Simulation summary

We ran r2SCAN on Ta-site Mg in TaB<sub>2</sub> (tantalum diboride) [P-3m1] (1 in 18) and found that its substitution energy is 0.3 eV. When the (010) AgSn<sub>5</sub> surface [Cmmm] (22.0 Å film) is calculated with PBEsol, the γ<sub>surf</sub> is 0.4 J/m^2. We ran GAM on Al-site Ru (next to 8 Al and 3 Mn) in rhombohedral Mn<sub>5</sub>Al<sub>8</sub> (1 in 16) (remark: doubtful: it includes the strain energy of another functional's geometry) and found that its substitution energy is -1.3 eV. When neutral Ge on the Te site in UGeTe [I4/mmm] (30-atom cell) is calculated with PBEsol, the mean outward displacement of first-shell atoms from the defect site is -0.035 Å and the maximum displacement of a host atom from its unrelaxed position is 0.039 Å.